| Crystal | Symmetry | System | Method | Remark | Relative enthalpy ΔH vs. the P42/mnm polymorph [meV per atom] |
|---|---|---|---|---|---|
| CSe2 | #64 | at p = 3 GPa | DFT-PBEsol | doubtful: it includes the strain energy of another functional's geometry | -40.17 |
| CS2 | Pa-3 | at 2 GPa | PET-OMat-S+D3(BJ) (machine-learned potential) | - | -7.33 |